Simulation summary

Q: What does optB86b-vdW+U give for Ba substituting for K (12-fold site) in K3ScV2O8 [P-3m1] (11.1% Ba)?
A: The total spin magnetic moment of the cell is 0.999 μB and the largest atomic spin magnetic moment is 0.164 μB.

Q: What does r2SCAN meta-GGA give for a P_S center in potassium copper vanadium sulfide (K₂CuVS₄) [No. 70] (1 of 16 replaced)?
A: The total spin magnetic moment of the cell is 1 μB and the largest atomic spin magnetic moment is 0.307 μB.

Task: estimate the DFT (PBEsol) result for a S_N center (next to 3 Hf and 3 Zr) in hafnium zirconium vanadium nitride (Hf₂Zr₂VN₅) [No. 166] (1 of 20 replaced) (remark: doubtful: two programs disagree under PBEsol).
Answer: total spin magnetic moment of the cell 0.845 μB and largest atomic spin magnetic moment 1.199 μB

Task: estimate the DFT (PBEsol) result for Pb substituting for Al (site 1 of 2) in SrAl4O7 [C2/c] (1 in 16).
Answer: total spin magnetic moment of the cell 1 μB and largest atomic spin magnetic moment 0.229 μB

Q: What does WC give for a V_S× center (4-fold site) in iron thallium sulfide (Fe₂TlS₃) [No. 63] (24 atoms/cell) (remark: doubtful: the cells may be in different spin or electronic states, so their differences needn't come from the stated change)?
A: The total spin magnetic moment of the cell is 18.09 μB.

Task: estimate the AK13 result for a V_Ac× center in sodium actinium yttrium selenide (Na₂AcYSe₄) [No. 10] (32 atoms/cell).
Answer: total spin magnetic moment of the cell 3 μB and largest atomic spin magnetic moment 0.350 μB

Q: What does r2SCAN+rVV10 give for an Ag_Ta center in trirutile-type Ta₂NiO₆ (1 of 8 replaced)?
A: The total spin magnetic moment of the cell is 7.984 μB and the largest atomic spin magnetic moment is 1.729 μB.

Q: What does DFT (PBEsol) give for Mo substituting for P in Cu3PSe4 [Pmn21] (1 in 4)?
A: The total spin magnetic moment of the cell is 0.926 μB and the largest atomic spin magnetic moment is 0.568 μB.

Q: What does r2SCAN+rVV10 give for a Baᵢ× center in barium iridium palladium oxide (BaIrPdO₆) [No. 149] (27 atoms/cell)?
A: The total spin magnetic moment of the cell is 7 μB and the largest atomic spin magnetic moment is 0.993 μB.

Task: estimate the r2SCAN meta-GGA result for a Zn_Co center in a sheet of cobalt aluminum chloride (CoAlCl₆) (1 of 4 replaced) (remark: doubtful: the cells may be in different spin or electronic states, so their differences needn't come from the stated change).
Answer: total spin magnetic moment of the cell 11 μB and largest atomic spin magnetic moment 2.793 μB

Q: What does SCAN give for a Fe_Mn center in calcium manganese fluoride (CaMnF₆) [No. 225] (1 of 4 replaced) (remark: doubtful: the run may have ended in a false, metastable or unconverged electronic or spin state)?
A: The total spin magnetic moment of the cell is 11 μB and the largest atomic spin magnetic moment is 2.683 μB.

Q: What does r2SCAN meta-GGA give for an Au_Mg center (site 3 of 3) in ordered MgS₀.₂₅Te₀.₇₅ [No. 31] (1 of 16 replaced)?
A: The total spin magnetic moment of the cell is 1 μB and the largest atomic spin magnetic moment is 0.234 μB.

Task: estimate the r2SCAN+D3(BJ) result for a Cl_O center in AgNCO [No. 63] (12.5% Cl-doped).
Answer: total spin magnetic moment of the cell 1 μB and largest atomic spin magnetic moment 0.187 μB

Task: estimate the r2SCAN+rVV10 result for a V_Se× center (site 2 of 2) in ordered SrS₀.₂Se₀.₈ [No. 139] (30 atoms/cell).
Answer: total spin magnetic moment of the cell 0.000 μB and largest atomic spin magnetic moment 0.000 μB

Q: What does r2SCAN+rVV10 give for a Ga_V center in tetragonal VLaO₄ [No. 141] (1 of 6 replaced)?
A: The total spin magnetic moment of the cell is 2 μB and the largest atomic spin magnetic moment is 0.380 μB.

Q: What does TASK give for a Nb_Si center in low quartz (SiO₂) (1 of 9 replaced)?
A: The total spin magnetic moment of the cell is 0.997 μB.

Task: estimate the r2SCAN+rVV10 result for P substituting for Se (6-fold site) in a sheet of Bi2Se2Te (1 in 14) (remark: doubtful).
Answer: total spin magnetic moment of the cell 0.996 μB

Task: estimate the HSE06 hybrid DFT result for a Ni_Pd center (site 1 of 5) in intermetallic CrPd₁₄Ag [No. 123] (1 of 28 replaced) (remark: doubtful).
Answer: total spin magnetic moment of the cell 1.125 μB

Task: estimate the vdW-DF2 result for a Cu_Ni center (site 1 of 3) in magnesium nickel oxide (Mg₃Ni₅O₈) [No. 166] (1 of 10 replaced) (remark: not the ground state; doubtful: the moment doesn't fit the electron count, so bands are partly filled on this k-mesh).
Answer: total spin magnetic moment of the cell 16.76 μB and largest atomic spin magnetic moment 1.556 μB

Q: What does DFT (PBEsol) give for a Sn_V center in rubidium lithium vanadium sulfide (Rb₂LiVS₄) [No. 70] (1 of 4 replaced) (remark: doubtful: the moment doesn't fit the electron count, so bands are partly filled on this k-mesh)?
A: The total spin magnetic moment of the cell is 0.516 μB and the largest atomic spin magnetic moment is 0.116 μB.

Q: What does DFT (PBEsol) give for a V_C× center in Au₃NiKC₆N₆ [No. 149] (34 atoms/cell)?
A: The total spin magnetic moment of the cell is 6 μB and the largest atomic spin magnetic moment is 1.628 μB.

Task: estimate the HSE06 hybrid DFT result for a Fᵢ× center in cadmium zirconium fluoride (CdZrF₆) [No. 225] (32 atoms/cell).
Answer: total spin magnetic moment of the cell 1 μB and largest atomic spin magnetic moment 0.841 μB

Q: What does DFT (PBEsol) give for a V_N× center (site 6 of 8) in ordered Ge₁.₅Si₁.₅N₄ [No. 143] (28 atoms/cell) (remark: doubtful: the moment doesn't fit the electron count, so bands are partly filled on this k-mesh)?
A: The total spin magnetic moment of the cell is 0.556 μB and the largest atomic spin magnetic moment is 0.055 μB.

Task: estimate the AM05 result for a P_O center (next to 1 Mn and 2 Ti) in titanium manganese oxide (TiMnO₄) [No. 14] (1 of 24 replaced).
Answer: total spin magnetic moment of the cell 1 μB and largest atomic spin magnetic moment 3.524 μB

Task: estimate the optB88-vdW result for a Ta_V center in nickel vanadium oxide (NiVO₄) [No. 74] (1 of 6 replaced).
Answer: total spin magnetic moment of the cell 5.96 μB and largest atomic spin magnetic moment 0.743 μB

Task: estimate the Hartree-Fock result for an Ag_Hg center (site 1 of 3) in wattersite Hg₅CrO₆ (1 of 10 replaced).
Answer: total spin magnetic moment of the cell 1 μB and largest atomic spin magnetic moment 0.730 μB

Q: What does DFT (PBEsol) give for In substituting for Zn in Cu2ZnSiSe2Te2 [C2] (25% In) (remark: doubtful)?
A: The total spin magnetic moment of the cell is 0.287 μB and the largest atomic spin magnetic moment is 0.047 μB.

Q: What does MS2 give for a S_Bi× center in Bi₂ScS₄Br [No. 12] (48 atoms/cell)?
A: The total spin magnetic moment of the cell is 1 μB and the largest atomic spin magnetic moment is 0.177 μB.

Task: estimate the AM05 result for a Bi_Mg center (site 2 of 3) in Cd₃Mg₃SSe₅ [No. 8] (1 of 9 replaced) (remark: doubtful: the moment doesn't fit the electron count, so bands are partly filled on this k-mesh).
Answer: total spin magnetic moment of the cell 0.773 μB and largest atomic spin magnetic moment 0.263 μB

Q: What does DFT (PBEsol) give for a V_Sn× center (site 2 of 2) in magnesium tin oxide (MgSn₂O₅) [No. 36] (32 atoms/cell) (remark: doubtful: the cell isn't fully relaxed)?
A: The total spin magnetic moment of the cell is 2 μB and the largest atomic spin magnetic moment is 0.547 μB.

Q: What does r2SCAN meta-GGA give for an Au_Mg center in magnesium carbide (MgC₂) [No. 136] (6.25% Au-doped)?
A: The total spin magnetic moment of the cell is 1 μB and the largest atomic spin magnetic moment is 0.366 μB.

Q: What does DFT (PBEsol) give for a V_Br× center in MgRb₂Cl₂Br₂ [No. 139] (35 atoms/cell)?
A: The total spin magnetic moment of the cell is 0.999 μB and the largest atomic spin magnetic moment is 0.064 μB.